DFT results

| compound | symmetry | system | method | remark | result |
|---|---|---|---|---|---|
| Ta4Ti2C3 | P31m | - | GGA-PBEsol | - | volume 13.3 Å³ per atom |
| RuLaBa2O6 | #148 | -1.5% biaxial strain in the (0001) plane | GGA-PBEsol | not the ground state | net moment 0.30 μB per atom |
| PbSn3S8 | #89 | - | SOGGA | - | density of states within about 0.4 eV of the Fermi level 0.071 states/eV per atom |
| ZnCuPtSr | #160 | - | HISS+SOC | - | density of states within about 0.2 eV of the Fermi level 0.350 states/eV per atom; mean Fermi velocity 7.118 10⁵ m/s |
| CdRbSbBr3Cl3 | #1 | - | PET-OMat-S+D3(BJ) (machine-learned potential) | doubtful: it relaxed to a cell whose proportions differ from the given one's by over 8% | transverse speed of sound in a polycrystal 1.134 km/s; elastic Debye temperature 116.8 K |
| Pb3Ge2Si | P3m1 | on the lattice of Sn3Ge2Si | HSE06 | - | density of states within about 0.2 eV of the Fermi level 0.045 states/eV per atom |
| Ta2TiN | #129 | - | HSE06 | without LO-TO splitting | top optical phonon 678 cm⁻¹ |
| InKO2 | #194 | +1% biaxial strain in the (11-20) plane | r²SCAN+D4 | - | volume 14.6 Å³ per atom |
| Al5P4Sb | Cm | - | MACE-MPA-0 (machine-learned potential) | - | lowest optical phonon at the zone centre (negative if imaginary) 79.68 cm⁻¹ |
| Sc2SrO4 | #227 | - | r²SCAN | - | mean electronic relative permittivity 3.828; long-wavelength refractive index (mean over directions) 1.956; birefringence (extraordinary less ordinary index) 0.000 |
| Ni3Zn2As | #166 | - | r²SCAN | - | volume 12.6 Å³ per atom |
| Al4As3Bi | #215 | - | HSE06 | - | computed smallest direct gap 0.988 eV |